Simulation summary

transition-state theory on RPBE with r2SCAN+rVV10's prefactor run on a single Ir adatom at a B step (with a triangular microfacet) of Ir(111) (remark: the same calculation in r2SCAN+rVV10 missed its lab check on barriers) finished: downhill hop rate across the step edge, per path, 25 °C = 700000 s⁻¹, downhill hop rate across the step edge, per path, 100 °C = 1.3e+07 s⁻¹, downhill hop rate across the step edge, per path, 250 °C = 3.9e+08 s⁻¹, downhill hop rate across the step edge, per path, 400 °C = 2.5e+09 s⁻¹